- amorphous InGaZnO4, Ga atom (bonded to 4 O; 3.82 Å from the defect) at an O vacancy holding one H (charge -1; as H on metal; the missing O was bonded to 3 In and 1 Ga; nearest metals In at 2.1 Å, In at 2.3 Å, Ga at 2.4 Å, In at 2.6 Å and Ga at 3.7 Å): HSE06 on r2SCAN geometries (remark: such values missed their lab check; a learned potential made the glass; metals trap two of the electrons, and in HSE06 such forms are almost never as stable as charge +1) quadrupole interaction constant C_Q of the ⁷¹Ga nucleus -17.5 MHz